Simulation summary

[r2SCAN-D4//ωB97X-D3(BJ)] gaseous Al(vinyl), name: vinylaluminium (remark: not checked against measurements; more diffuse functions might bind the anion more; the ion is at best metastable): adiabatic electron affinity = 0.41 eV, anion vertical detachment energy = 0.44 eV
[ωB97M-V//ωB97X-D3(BJ)] gaseous CrO, name: chromium monoxide (remark: not checked against measurements; a ground state's spin is unsure): adiabatic electron affinity = 1.17 eV, anion vertical detachment energy = 1.24 eV
[B2GP-PLYP-D3(BJ)//ωB97X-D3(BJ)] gaseous GaMe2(CH2SiMe3), name: dimethyl(trimethylsilylmethyl)gallium (remark: not checked against measurements; the ion is at best metastable): adiabatic electron affinity = -0.05 eV, anion vertical detachment energy = 0.73 eV
[ωB97M-V//ωB97X-D3(BJ)] gaseous AlMe(OH2), name: aqua(methyl)aluminium (remark: not checked against measurements; more diffuse functions might bind the anion more; the ion is at best metastable; a dipole-bound anion wouldn't show in this basis): adiabatic electron affinity (the anion is in loosely held pieces) = -0.13 eV